Crystal  Space group  System  Theory  Remark  Result
Sr4HgPb2  R-3m  -  r2SCAN meta-GGA  -  hole mass (harmonic mean over directions) 0.181 m_e; shear modulus (Hill average) 19.94 GPa; Young's modulus (Hill average) 48.38 GPa; elastic constant C11 54.66 GPa; elastic constant C12 14.80 GPa
Fr4ZnP2  R-3m  -  DFT (PBEsol)  -  hole mass (harmonic mean over directions) 0.852 m_e; shear modulus (Hill average) 6.93 GPa; Young's modulus (Hill average) 17.95 GPa; elastic constant C11 25.09 GPa; elastic constant C12 10.80 GPa
C2H4N4  P21/c  at 1.5 GPa  r2SCAN+D3(BJ)  doubtful  hole mass (harmonic mean over directions) 7.396 m_e
C₆H₆BIO₂  P1̄  at 1.5 GPa  rVV10  -  hole mass (harmonic mean over directions) 2.582 m_e
Bi₄Sb₂Se₃  P3̄m1  -  TASK  -  hole mass (harmonic mean over directions) 0.192 m_e
chalcopyrite AgAlSe₂  -  -  r2SCAN meta-GGA  -  hole mass (harmonic mean over directions) 0.472 m_e
ordered In₀.₅Ga₀.₅P₀.₅As₀.₅  Pmm2  -1.6% biaxial strain in the (001) plane  r2SCAN meta-GGA  -  hole mass (harmonic mean over directions) 0.142 m_e; energy relative to the unstrained cell 4.333 meV/atom; mean in-plane stress, positive in tension -1.792 GPa
Nb₄O₁₂PbSr  P2/m  on the lattice of BaSrNb4O12  r2SCAN meta-GGA  -  hole mass (harmonic mean over directions) 1.866 m_e